First-principles data

formula	symmetry	functional	electron mass (at 11° from a) [m_e]	electron mass (along b) [m_e]	electron mass (at 11° from the normal to the ab plane) [m_e]
NaAlF₅	C2/c, #15	r²SCAN	5.5	11	27